[r2SCAN] a-InGaZnO4, Ga atom (bonded to 4 O; 2.82 Å from the defect) at an O vacancy (charge +2; the missing O was bonded to 1 In and 2 Zn; nearest metals In at 2.2 Å, Zn at 2.4 Å, Zn at 2.5 Å, Ga at 2.7 Å and Ga at 2.8 Å) (remark: not checked against measurements; a learned potential made the glass; without the cell's charged background, about 0.2 eV higher per unit of positive charge; with the core hole its sign may differ): Ga 1s XPS binding energy shift (initial-state approximation) referenced to the mean of all Ga sites in the defect-free film = 0.04 eV, Ga 1s binding energy shift without final-state effects, relative to the same atom in the absence of the defect = 0.03 eV